First-principles data

With r2SCAN with semicore states, we obtain for a Ga atom (bonded to 5 O at 1.82 to 2.31 Å) in amorphous oxide of Ga and Zn in the atomic ratio 5:1 (melt-quench model no. 4, without defects) (remark: such values missed their lab check; a learned potential made the glass) a ⁷¹Ga quadrupole coupling constant (C_Q) of 25.1 MHz. Calculations on Cr segregant at the N-terminated Ru(0001)/TiN(111) coincidence interface (on the most open Ru position, 1 solute per 1.01 nm², 16:13 surface-cell ratio, 13.9° in-plane rotation, TiN under 0.3% and 0.3% strain) with r²SCAN (remark: not checked against measurements; an idealized interface, with no sites tried inside the TiN) yield an energy change on moving the solute from a substitutional site in bulk Ru to the segregation site of -0.12 eV. With ωB97M-V/SMD//B3LYP-D4, we obtain for the aqueous cleavage of the B-N bond of B(NH2)2-NHB(NH2)2 (a cluster model of boron nitride) by water (helped by H3PO4) (3 further explicit waters, etchant at 1 mol/L, associative path) (remark: this method missed its lab check; probably overstates the barrier, as another protonated group would leave first) an in vacuo electronic energy contribution to the free energy of activation at 25 °C of 86.9 kJ/mol, an implicit-solvent correction to the activation free energy at 25 °C of -7.5 kJ/mol, a zero-point energy contribution to the Gibbs free energy of activation at 25 °C of -13.9 kJ/mol, a thermal enthalpy contribution to the Gibbs free energy of activation at 25 °C of -0.7 kJ/mol and an entropy correction (-TΔS) to the Gibbs activation energy at 25 °C of 0.8 kJ/mol. Calculations on α-In<sub>2</sub>Se<sub>3</sub>-prototype monolayer AlInSe<sub>2</sub>Te (top to bottom Se-In-Te-Al-Se) (the polar form is the one with its fourfold metal below, in a form with sixfold metals and the middle anion off-centre, on its own relaxed lattice) with r²SCAN (remark: not checked against measurements) yield a relative energy (polar phase set to zero) of -2.38 meV per 5-atom cell. Calculations on gaseous WCl5(SMe) (name: pentachloro(methanethiolato)tungsten) with binary-encounter-Bethe (BEB) theory on G0W0 levels//ωB97X-D3(BJ) (remark: not checked against measurements) yield a Maxwellian EII rate coefficient at kT_e = 2 eV of 7.2e-16 m³/s, a Maxwellian EII rate coefficient at kT_e = 3 eV of 6.3e-15 m³/s, a Maxwellian EII rate coefficient at kT_e = 5 eV of 4.2e-14 m³/s and a Maxwellian EII rate coefficient at kT_e = 10 eV of 2.2e-13 m³/s. Calculations on a Ga atom (bonded to 4 O; 3.19 Å from the defect) at interstitial H (charge -1; as H on metal; nearest metals Zn at 1.7 Å, Ga at 1.8 Å, Zn at 3.1 Å, Zn at 3.2 Å and Ga at 3.2 Å) in amorphous oxide of Ga and Zn in the atomic ratio 1:1 with r²SCAN (remark: not checked against measurements; a learned potential made the glass; usually not the lowest form at this charge; without the cell's charged background, about 0.2 eV higher per unit of positive charge; with the core hole its sign may differ) yield a ΔE<sub>B</sub>(Ga 1s, initial state) with respect to the pristine-film Ga average of -0.25 eV and a ΔE<sub>B</sub>(Ga 1s, initial state) with respect to the same site in the defect-free cell of -0.22 eV. With HSE06 on r2SCAN+rVV10 geometries, we obtain for the head-to-tail 90° domain boundary parallel to (011) in orthorhombic Hf<sub>0.5</sub>Zr<sub>0.5</sub>O<sub>2</sub> (space group Pca21) (a twin that exchanges b and c, by the operation (a,c,b), cations ordered in planes that alternate along a) (remark: not checked against measurements) an E<sub>DW</sub> of 259.1 mJ/m² and an E<sub>b</sub> for whole-wall migration by one step, oxygen staying within its cation tetrahedron of 8.7 mJ/m². Calculations on the reaction of SiH3N(CH3)2 with (CH3)2NNH2 to form SiH3NHN(CH3)2 and HN(CH3)2 in the gas phase with transition-state theory with Eckart tunneling on r2SCAN-D4//ωB97X-D3(BJ) (remark: the same calculation in ωB97M-V missed its lab check on rates) yield a log₁₀[k<sub>∞</sub>(100 °C)/(cm³ molec⁻¹ s⁻¹)] of -26.8, a log₁₀[k<sub>∞</sub>(200 °C)/(cm³ molec⁻¹ s⁻¹)] of -24.6, a log₁₀[k<sub>∞</sub>(300 °C)/(cm³ molec⁻¹ s⁻¹)] of -23.1 and a log₁₀[k<sub>∞</sub>(400 °C)/(cm³ molec⁻¹ s⁻¹)] of -22.0. Calculations on NH<sub>2</sub>O⁻-induced Si–Si bond breaking in water at a SiF<sub>2</sub>-Si edge position of the H-passivated Si10 cage mimicking Si(100) (3 additional explicit water molecules, 1 M etchant, associative mechanism) with ωB97M-V/SMD//B3LYP-D4 (remark: this method missed its lab check) yield a free energy of intermediate 1 (adduct) at 25 °C with respect to the separated reactants of -52.5 kJ/mol, a Gibbs free energy of TS2 (Si–O bond formation) relative to the separated reactants at 25 °C of -20.9 kJ/mol, a relative free energy at 25 °C of the adduct formed as the second intermediate, with the sum of the isolated reactants set to zero of -28.0 kJ/mol, a G<sub>rel</sub> of the 3rd intermediate (adduct, T = 25 °C, zero at isolated reactants) of -52.5 kJ/mol, a Gibbs free energy of INT4 relative to the separated reactants (bond broken, new group on the centre) at 25 °C of -61.1 kJ/mol and a Gibbs free energy of TS5 (H transfer) relative to the separated reactants at 25 °C of -53.5 kJ/mol. Calculations on Mg on Cu's site in Cu2O [Pn-3m] (net spin 1 μB at charge 0 and 0 μB at charge -1, in a metastable form at charge 0) with HISS (remark: such values missed their lab check) yield an emission bandwidth at 0 K for electron capture by a center of charge 0 of 0.18 eV and an emission bandwidth at 0 K for hole capture by a center of charge -1 of 0.17 eV. Calculations on a normal Si–O bond near the SiO<sub>2</sub>/GaN interface on the (1-100) face (1.3 Å into the amorphous SiO2 from interface 1, total charge 0, reaction: Si-O + H2O → Si-OH + H-O) with HISS (remark: one path at one site in one model; the bonds that change differ from those named; may include a change elsewhere in the stack; not checked against measurements) yield an E<sub>IS</sub> relative to neutral site + H<sub>2</sub>O(g) of -0.01 eV, an E<sub>TS</sub> relative to neutral site + H<sub>2</sub>O(g) of 2.25 eV and a ΔE<sub>FS</sub> vs. neutral site + H<sub>2</sub>O(g) of -0.61 eV. With transition-state theory with Eckart tunneling on ωB97M-V//ωB97X-D3(BJ), we obtain for the gas-phase oxygen transfer NiCl2 + N2O → NiOCl2 + N2 (remark: this method missed its lab check on rates; needs a change of spin, so may be far slower; a path in another spin may be far faster; a far lower saddle may exist) a log10 of the reaction probability per collision (100 °C, quintet path, high-pressure limit) of -38.5, a log10 of the reaction probability per collision (200 °C, quintet path, high-pressure limit) of -30.6, a log10 of the reaction probability per collision (300 °C, quintet path, high-pressure limit) of -25.5 and a log10 of the reaction probability per collision (400 °C, quintet path, high-pressure limit) of -21.9. Calculations on the gas-phase reaction of Sc(N(CH<sub>3</sub>)<sub>2</sub>)3 with HBr to form Sc(N(CH<sub>3</sub>)<sub>2</sub>)2Br and HN(CH<sub>3</sub>)<sub>2</sub> with PBE0-D3(BJ)//ωB97X-D3(BJ) (remark: the same calculation in ωB97M-V missed its lab check on transition metals' reaction enthalpies) yield a ΔH<sub>rxn</sub> at 298 K of -134.4 kJ/mol. Calculations on fluorite CoSi<sub>2</sub> Σ9 (221)[1-10] symmetric tilt grain boundary with Co replacing Si (segregant areal density 2.36 nm^-2) with r²SCAN (remark: a lower, rearranged form isn't counted; the functionals differ on the solute's moment) yield a magnetic moment at the Co solute site of 0.53 μ_B. Calculations on the reaction in water in which H<sub>2</sub>O<sub>2</sub> oxidizes the Si–C bond of Si(OH)<sub>2</sub>F-CH<sub>3</sub> (a molecular model of an organosilicate low-k material) (3 additional explicit water molecules, 1 M etchant, stepwise oxidation) with LC-ωPBE-D3(BJ)/SMD//B3LYP-D4 (remark: this method missed its lab check; in ωB97M-V/SMD it lies below a neighboring minimum, so is no barrier from that side) yield a ΔG‡(TS1) vs. separated reactants (Si–O formation + H transfer, 25 °C) of 63.1 kJ/mol. Calculations on adsorbed H<sub>2</sub>O<sub>2</sub> on Me-amd-precovered (2.5 nm⁻²) Ir(111) (1.61 nm² cell, Me-amd: N,N'-dimethylacetamidinate) with r2SCAN+rVV10//rev-vdW-DF2 (remark: the same calculation in rev-vdW-DF2 missed its lab check on clean surfaces) yield a binding energy to the surface (negative if bound) of -0.94 eV.